{"formula": "gaseous BF2(OH)", "case": "name: difluoro(hydroxy)borane", "xc": "ωB97X-D3(BJ)", "shortest B–F bond length (central atom to ligand) [angstrom]": 1.324, "center-to-ligand d_max(B–F) [angstrom]": 1.334, "B–O distance [angstrom]": 1.351, "θ(F–B–F) [°]": 118, "F-B-O bond angle (min.) [°]": 120, "largest F–B–O bond angle [°]": 122}